Calculated properties

With r²SCAN+rVV10, we obtain for C10H8CdN2O2S2 (space group P2_1/c) an elastic modulus c44 of 10.6 GPa, an elastic modulus c55 of 9.8 GPa, an elastic modulus c66 of 7.6 GPa, an elastic modulus c15 of -5.7 GPa, an elastic modulus c25 of -0.9 GPa and an elastic modulus c35 of -1.8 GPa.
With HSE06 hybrid DFT, we obtain for Rh2AuAl (space group P4/mmm) a computed bandgap of 0.00 eV.
With HSE06 hybrid DFT, we obtain for NaLiZrSe3 (space group P2_1/m) a computed bandgap of 1.87 eV.
With r2SCAN meta-GGA, we obtain for PdAg6Zn10 (space group P-31m) a hyperbolic bandwidth of 0.00 eV and an interband ε2 averaged over 800–2500 nm of 50.